{"compound": "CGe3Si2", "space_group": "P3m1, #156", "method": "AM05", "cell volume per atom [Å^3/atom]": 18.4}
{"compound": "Al3AsPSb", "space_group": "P3m1, #156", "system": "uniaxial strain ε = +2% along [11-20]", "method": "PBE0", "calculated electronic band gap [eV]": 1.76}
{"compound": "Ag2O4PbTi", "space_group": "I-4m2, #119", "method": "MACE-MPA-0 (machine-learned potential)", "lowest q = 0 optical phonon frequency ν_opt (minus sign if imaginary) [cm-1]": -301.8}
{"compound": "LiNaO8Zr4", "space_group": "F-43m, #216", "method": "PBE", "density [g cm⁻³]": 4.492, "mean nearest-neighbour distance [Å]": 2.168, "lattice constant a [Å]": 9.178, "⟨d⟩ from the Zr site to its 6 NNs [Å]": 2.161}